crystal; symmetry; case; theory; remark; result
ordered SnSe0.5Te0.5; Pmc21; -; optB88-vdW; -; calculated bandgap 0.62 eV
RbNa2SbO4; I-42m; -; GGA-PBEsol; -; me* 0.44 m_e
intermetallic Hf8Sn(100) surface; I4/mmm; 9.5 Å slab; GGA-PBEsol; -; "mean nearest-neighbor separation 3.010 Å; z_max − z_min of the slab's atomic positions 7.644 Å; smallest interatomic separation 2.952 Å"
lanthanum platinum aluminum silicide La2PtAl6Si4; R-3m; (10-11) face, 3.6 Å slab; r²SCAN; -; γ_surf 1.20 J/m^2
Sb2SSeTe; P1; V_Se^{0} (site 1 of 3), simulation box of 30 atoms; r2SCAN+D3(BJ); -; "mean outward displacement of first-shell atoms from the defect site -0.252 Å; maximum host-atom displacement Δr_max 0.809 Å"
Mo2AlC; R3m; (11-20) surface, 9.0 Å film; r2SCAN+SOC; -; DOS near EF (about ±0.2 eV) 0.710 states/eV per atom
intermetallic Rh7Ni; Fm-3m; V_Ni^{0}, 32-atom supercell, Ni-rich conditions; DFT-LDA; doubtful: it includes the strain energy of another functional's geometry; energy of formation 2.07 eV
calcium tin oxide Ca3Sn2O7; Cmc21; N_O (next to 2 Ca and 2 Sn), 1/14 substitution; HSE; -; energy of substitution 5.14 eV
Mg4Ag4Ga4Se11I; Cm; -; GGA-PBEsol; -; calculated E_gap (HOMO-LUMO) 0.000 eV
HfSbTe; C2/m; neutral Hf vacancy, 30-atom cell; r²SCAN; -; "mean outward displacement of first-shell atoms from the defect site 0.002 Å; maximum host-atom displacement Δr_max 0.127 Å"
ordered Ga0.75Al0.25As0.25Sb0.75; Pmm2; Si_Ga (next to 4 Sb), 1/12 substitution; r²SCAN; -; energy of substitution 1.60 eV
intermetallic CaLaCuGa(110) surface; F-43m; 12.8 Å slab; GGA-PBEsol; -; DOS near EF (about ±0.2 eV) 0.745 states/eV per atom
chalcopyrite copper indium sulfide; -; As_In, 1/8 substitution; HSE; -; energy of substitution 2.67 eV
ZrPtSi; P63mc; neutral Pt vacancy, 36-atom cell, from the pure elements; r2SCAN+SOC; doubtful: it includes the strain energy of another functional's geometry; energy of formation 2.65 eV
LaIrAl6; P4/mmm; Ge substituting for Al (9-fold site), 1 in 24; GGA-PBEsol; -; energy of substitution 0.31 eV
intermetallic MnPt5; Cmmm; -; PET-OMat-S (machine-learned potential); -; lowest zone-center optical phonon frequency (negative if imaginary) 88.86 1/cm
intermetallic YIr4Ga6(001) surface; I-42m; 4.6 Å slab; r2SCAN+SOC; -; DOS near EF (about ±0.2 eV) 0.586 states/eV per atom
MgZn3Sn2O8; C2/m; -; r²SCAN; -; "cell parameter a 10.50 Å; cell parameter along the b axis 6.232 Å; unit-cell parameter c 5.997 Å"
intermetallic Co2PdNi(100) surface; I-4m2; 7.3 Å slab; r²SCAN; -; "DOS near EF (about ±0.2 eV) 0.875 states/eV per atom; DOS spin polarization near EF -71.76 %; maximum spin magnetic moment on a single atom 2.172 μ_B"
intermetallic Pt3PdNi4; P4mm; -; OFR2; -; "DOS near EF (about ±0.4 eV) 1.326 states/eV per atom; DOS spin polarization near EF -41.60 %; maximum spin magnetic moment on a single atom 0.840 μ_B"
intermetallic SrLaIr; P21/m; Au_Ir, 1/8 substitution; GGA-PBEsol; -; energy of substitution -0.50 eV
Fe2P2O7 (ferrous pyrophosphate); -; thin (010)-oriented layer, thickness: approx. 12 Å; GGA-PBEsol; -; maximum spin magnetic moment on a single atom 3.473 μ_B
HgZn2S3; R3m; -; GGA-PBEsol; without LO-TO splitting; highest optical phonon frequency at Γ 335 1/cm
tetragonal zircon bismuth vanadate; I41/amd; H_O, 1/24 substitution; r²SCAN; -; calculated E_gap (HOMO-LUMO) 0.822 eV